DFT results

a-InGaZnO4 (low density, 5.24 g/cc), Ga atom (neighbours O at 1.81, 1.82 and 1.82 Å; H at 1.72 Å; nearest metal Ga at 3.22 Å; 1.72 Å from the defect) at an O vacancy holding two H (charge +2; as one H on metal and a hydroxyl; the missing O was bonded to 2 Ga and 2 Zn; nearest metals Ga at 1.8 Å, Ga at 1.9 Å, Zn at 2.6 Å, Zn at 3.4 Å and Zn at 3.6 Å)
functional: LAK on r2SCAN geometries
remark: such values missed their lab check; a learned potential made the glass; includes a lasting rearrangement of the glass
nuclear quadrupole coupling constant C_Q of ⁷¹Ga: 21.4 MHz
ηQ: 0.83

α-cristobalite SiO2(101) with 4.9 single silanols per nm², N atom (in C6H18HfN3; bonded to 2 C and Hf; one of 2 alike) of the adsorbed product of the step O-Hf(NEtMe)3* + NH3 → O-Hf(NH2)(NEtMe)2* + HNEtMe (earlier: Hf(NEtMe)4 binds at O-H and loses NEtMe as HNEtMe), coverage 0.61 per nm²
functional: r2SCAN ΔSCF on r2SCAN+rVV10 geometries
remark: its lab check passed, but had no case like this; the product may have lower forms
N 1s BE (vs. E_vac of the adsorbate-free surface, one-point calibration to experiment): 402.84 eV

a-HfO2 slab with 6.7 surface OH per nm², reaction O-H* + MoCl5 → O-MoCl4* + HCl at a full inhibitor layer of (dimethylamino)trimethylsilane (bound by SiMe3(NMe2) + H* → SiC3H9* + C2H7N; 2.5 per nm²), 1.19 nm² cell
functional: r2SCAN+rVV10
remark: not checked against measurements; a product has no bond to the surface, and might desorb; a surface atom is drawn up, over an unknown barrier; one patch of a glass that a learned potential made; the separated products may be too high
ΔEr for non-interacting reactants going to non-interacting products: -0.97 eV

Si (Fd-3m), Hf substituting for Si at an intrinsic stacking fault (ISF) on (111), charge 0
functional: r2SCAN (VASP)
relaxation volume far from the fault: 14.6 Å^3

cyclo-CH2CH2CH2CH2CHCH_ads at the Ru(0001) surface
functional: RPBE//rev-vdW-DF2
remark: the same calculation in rev-vdW-DF2 missed its lab check
Ead (negative = bound): 0.09 eV
formation energy relative to CH4(g) and H2(g): 6.11 eV